Calculated properties

Calculations on ordered WS1.25Se0.75 (Cm, No. 8) (ordered Cm structure with 25% unlike-atom pairs) with PBE (remark: doubtful: it includes the strain energy of another functional's geometry) yield a total energy with respect to the Cm configuration with 35% unlike-atom pairs of -1.464 meV atom⁻¹.